First-principles data

BiRuO4 (Pc, no. 7) | DFT-r2SCAN | Neel temperature 240 K | lowest magnon propagation speed 8.4 km s⁻¹
Co2ZnAl (Fm-3m, no. 225) | DFT-r2SCAN (remark: The state that began with all its spins parallel has lost its moments, and lies 17 meV per spin above this order in r2SCAN, which is far less than parallel spins do in the model. So its spins don't follow the model, and none of these values can be relied on) | Neel temperature 99 K | mean-field critical temperature 179 K | Curie-Weiss temperature θ_CW -554 K
La2ScMg3 (P4/mmm, no. 123) | DFT-r2SCAN | Neel temperature 29 K | mean-field critical temperature 44 K | Curie-Weiss temperature θ_CW -3.6 K | maximum magnon velocity 23 km s⁻¹
Sr2Fe2Ge2C (C2/m, no. 12) | DFT-r2SCAN | Neel temperature 311 K | mean-field critical temperature 761 K | energy width of the spin-wave spectrum 225 meV | maximum magnon velocity 80 km s⁻¹
Ti2PdPt (P4/mmm, no. 123) | DFT-r2SCAN | Neel temperature 132 K | Curie-Weiss temperature θ_CW 234 K | maximum magnon velocity 9.1 km s⁻¹
MgVGe (P4/nmm) | DFT-r2SCAN (remark: The state that began with all its spins parallel has lost its moments, and lies 51 meV per spin above this order in r2SCAN, which is far less than parallel spins do in the model. So its spins don't follow the model, and none of these values can be relied on) | Neel temperature 194 K
Ba3CoC4 (C2/m, no. 12) | DFT-r2SCAN | Neel temperature 198 K | maximum magnon velocity 77 km s⁻¹
Ag2NiF4 (Pbam, no. 55) | r2SCAN+U | Neel temperature 2.3 K | mean-field critical temperature 4.5 K | Curie-Weiss temperature θ_CW 1.6 K | maximum magnon velocity 0.27 km s⁻¹